Simulation summary

Compound	Symmetry	Theory	Net moment [μB/atom]
Cu2MoSe4	I-42m	r²SCAN	0.00